Within vdW-DF3-opt2, Ta4AlPb (#97) (remark: doubtful: it includes the strain energy of another functional's geometry) is found to have a heat of formation of 0.33 eV/atom. W5SiN6 (P3m1) was studied in SCAN (remark: doubtful: it includes the strain energy of another functional's geometry), where its heat of formation equals -0.26 eV/atom. SrIn3 (Pm-3m) was studied in PBEsol, where its heat of formation equals -0.33 eV/atom. Sc2SbBi (#166) was studied in SOGGA, where its heat of formation equals -0.84 eV/atom. zircon-type bismuth vanadium tetraoxide was studied in PBEsol, where its heat of formation equals -2.05 eV/atom. Within r2SCAN, Al5P2AsSb2 (#44) is found to have a heat of formation of -0.46 eV/atom. Within r2SCAN, HfNb3Si2Ge2 (Pm) is found to have a heat of formation of -0.54 eV/atom. IrCoSi (#129) was studied in r2SCAN, where its heat of formation equals -0.35 eV/atom. TaW7 (#12) was studied in GAM, where its heat of formation equals -0.05 eV/atom. Within mBEEF, Sc4CoPt2Pd (#166) is found to have a heat of formation of -1.02 eV/atom. Within SevenNet-0 (machine-learned potential), MnFePd3Ni3 (C2/m) is found to have a heat of formation of -0.06 eV/atom. Within PBEsol, ScHfAs (#129) is found to have a heat of formation of -0.92 eV/atom.